First-principles data

- gaseous YMe2(OH), name: hydroxodimethylyttrium: G0W0@ωB97X-D3(BJ)//ωB97X-D3(BJ) (remark: not checked against measurements) binding energy of occupied level 1 counted down from the HOMO, degenerate levels counted once 8.5 eV, binding energy of occupied level 2 counted down from the HOMO, degenerate levels counted once 9.1 eV, binding energy of occupied level 3 counted down from the HOMO, degenerate levels counted once 11.4 eV, binding energy of occupied level 4 counted down from the HOMO, degenerate levels counted once 13.0 eV, binding energy of occupied level 5 counted down from the HOMO, degenerate levels counted once 15.8 eV, binding energy of occupied level 6 counted down from the HOMO, degenerate levels counted once 20.8 eV
- gaseous ZnEt(SMe), name: ethyl(methanethiolato)zinc: G0W0@ωB97X-D3(BJ)//ωB97X-D3(BJ) binding energy of occupied level 1 counted down from the HOMO, degenerate levels counted once 8.8 eV
- gaseous AlH2F, name: fluorodihydridoaluminium: G0W0@ωB97X-D3(BJ)//ωB97X-D3(BJ) binding energy of occupied level 1 counted down from the HOMO, degenerate levels counted once 11.9 eV
- gaseous AuF2, name: gold difluoride: G0W0@ωB97X-D3(BJ)//ωB97X-D3(BJ) (remark: not checked against measurements) binding energy of occupied level 1 counted down from the HOMO, degenerate levels counted once 12.2 eV, binding energy of occupied level 2 counted down from the HOMO, degenerate levels counted once 12.2 eV, binding energy of occupied level 3 counted down from the HOMO, degenerate levels counted once 12.5 eV, binding energy of occupied level 4 counted down from the HOMO, degenerate levels counted once 12.6 eV, binding energy of occupied level 5 counted down from the HOMO, degenerate levels counted once 12.9 eV, binding energy of occupied level 6 counted down from the HOMO, degenerate levels counted once 13.7 eV
- gaseous Ti(GeH3)Cl3, name: trichloro(germyl)titanium: G0W0@ωB97X-D3(BJ)//ωB97X-D3(BJ) (remark: not checked against measurements) binding energy of occupied level 1 counted down from the HOMO, degenerate levels counted once 9.7 eV, binding energy of occupied level 2 counted down from the HOMO, degenerate levels counted once 11.9 eV, binding energy of occupied level 3 counted down from the HOMO, degenerate levels counted once 12.1 eV, binding energy of occupied level 4 counted down from the HOMO, degenerate levels counted once 12.6 eV, binding energy of occupied level 5 counted down from the HOMO, degenerate levels counted once 12.8 eV, binding energy of occupied level 6 counted down from the HOMO, degenerate levels counted once 13.4 eV
- gaseous RuBr(CO)2, name: bromodicarbonylruthenium: G0W0@ωB97X-D3(BJ)//ωB97X-D3(BJ) (remark: not checked against measurements) binding energy of occupied level 1 counted down from the HOMO, degenerate levels counted once 9.3 eV, binding energy of occupied level 2 counted down from the HOMO, degenerate levels counted once 9.7 eV, binding energy of occupied level 3 counted down from the HOMO, degenerate levels counted once 10.2 eV, binding energy of occupied level 4 counted down from the HOMO, degenerate levels counted once 10.2 eV, binding energy of occupied level 5 counted down from the HOMO, degenerate levels counted once 10.6 eV, binding energy of occupied level 6 counted down from the HOMO, degenerate levels counted once 10.7 eV
- gaseous MgCp(tBu), name: (tert-butyl)(cyclopentadienyl)magnesium: G0W0@ωB97X-D3(BJ)//ωB97X-D3(BJ) binding energy of occupied level 1 counted down from the HOMO, degenerate levels counted once 7.9 eV
- gaseous NbF5(NCMe), name: (acetonitrile)pentafluoroniobium: G0W0@ωB97X-D3(BJ)//ωB97X-D3(BJ) (remark: not checked against measurements) binding energy of occupied level 1 counted down from the HOMO, degenerate levels counted once 13.7 eV, binding energy of occupied level 2 counted down from the HOMO, degenerate levels counted once 14.0 eV, binding energy of occupied level 3 counted down from the HOMO, degenerate levels counted once 14.3 eV, binding energy of occupied level 4 counted down from the HOMO, degenerate levels counted once 14.6 eV, binding energy of occupied level 5 counted down from the HOMO, degenerate levels counted once 15.0 eV, binding energy of occupied level 6 counted down from the HOMO, degenerate levels counted once 15.7 eV
- gaseous Ge(OEt)2, name: diethoxogermanium: G0W0@ωB97X-D3(BJ)//ωB97X-D3(BJ) binding energy of occupied level 1 counted down from the HOMO, degenerate levels counted once 9.7 eV, binding energy of occupied level 2 counted down from the HOMO, degenerate levels counted once 10.2 eV, binding energy of occupied level 3 counted down from the HOMO, degenerate levels counted once 10.9 eV, binding energy of occupied level 4 counted down from the HOMO, degenerate levels counted once 12.2 eV, binding energy of occupied level 5 counted down from the HOMO, degenerate levels counted once 13.2 eV, binding energy of occupied level 6 counted down from the HOMO, degenerate levels counted once 13.5 eV
- gaseous InCl(NMe3), name: chloro(trimethylamine)indium: G0W0@ωB97X-D3(BJ)//ωB97X-D3(BJ) binding energy of occupied level 1 counted down from the HOMO, degenerate levels counted once 8.2 eV
- gaseous AsMe, name: methylarsenic: G0W0@ωB97X-D3(BJ)//ωB97X-D3(BJ) (remark: not checked against measurements) binding energy of occupied level 1 counted down from the HOMO, degenerate levels counted once 8.8 eV, binding energy of occupied level 2 counted down from the HOMO, degenerate levels counted once 10.6 eV, binding energy of occupied level 3 counted down from the HOMO, degenerate levels counted once 11.2 eV, binding energy of occupied level 4 counted down from the HOMO, degenerate levels counted once 14.7 eV, binding energy of occupied level 5 counted down from the HOMO, degenerate levels counted once 16.8 eV, binding energy of occupied level 6 counted down from the HOMO, degenerate levels counted once 18.4 eV
- gaseous WOF, name: fluorooxotungsten: G0W0@ωB97X-D3(BJ)//ωB97X-D3(BJ) (remark: not checked against measurements) binding energy of occupied level 1 counted down from the HOMO, degenerate levels counted once 9.5 eV, binding energy of occupied level 2 counted down from the HOMO, degenerate levels counted once 9.7 eV, binding energy of occupied level 3 counted down from the HOMO, degenerate levels counted once 9.9 eV, binding energy of occupied level 4 counted down from the HOMO, degenerate levels counted once 12.8 eV, binding energy of occupied level 5 counted down from the HOMO, degenerate levels counted once 13.1 eV, binding energy of occupied level 6 counted down from the HOMO, degenerate levels counted once 13.1 eV
- gaseous SnCl3(NEtMe), name: trichloro(ethylmethylamido)tin: G0W0@ωB97X-D3(BJ)//ωB97X-D3(BJ) binding energy of occupied level 1 counted down from the HOMO, degenerate levels counted once 9.3 eV
- gaseous VCl3(OtBu), name: (tert-butoxo)trichlorovanadium: G0W0@ωB97X-D3(BJ)//ωB97X-D3(BJ) (remark: not checked against measurements) binding energy of occupied level 1 counted down from the HOMO, degenerate levels counted once 9.2 eV, binding energy of occupied level 2 counted down from the HOMO, degenerate levels counted once 11.1 eV, binding energy of occupied level 3 counted down from the HOMO, degenerate levels counted once 11.2 eV, binding energy of occupied level 4 counted down from the HOMO, degenerate levels counted once 11.4 eV, binding energy of occupied level 5 counted down from the HOMO, degenerate levels counted once 12.1 eV, binding energy of occupied level 6 counted down from the HOMO, degenerate levels counted once 12.2 eV
- gaseous Zn(nPr), name: propylzinc: G0W0@ωB97X-D3(BJ)//ωB97X-D3(BJ) (remark: not checked against measurements) binding energy of occupied level 1 counted down from the HOMO, degenerate levels counted once 7.0 eV, binding energy of occupied level 2 counted down from the HOMO, degenerate levels counted once 9.5 eV, binding energy of occupied level 3 counted down from the HOMO, degenerate levels counted once 10.5 eV, binding energy of occupied level 4 counted down from the HOMO, degenerate levels counted once 12.1 eV, binding energy of occupied level 5 counted down from the HOMO, degenerate levels counted once 12.2 eV, binding energy of occupied level 6 counted down from the HOMO, degenerate levels counted once 12.9 eV
- gaseous IrCp(cod), name: (1,5-cyclooctadiene)(cyclopentadienyl)iridium: G0W0@ωB97X-D3(BJ)//ωB97X-D3(BJ) (remark: not checked against measurements) binding energy of occupied level 1 counted down from the HOMO, degenerate levels counted once 7.2 eV, binding energy of occupied level 2 counted down from the HOMO, degenerate levels counted once 7.6 eV, binding energy of occupied level 3 counted down from the HOMO, degenerate levels counted once 7.9 eV, binding energy of occupied level 4 counted down from the HOMO, degenerate levels counted once 8.7 eV, binding energy of occupied level 5 counted down from the HOMO, degenerate levels counted once 8.8 eV, binding energy of occupied level 6 counted down from the HOMO, degenerate levels counted once 9.6 eV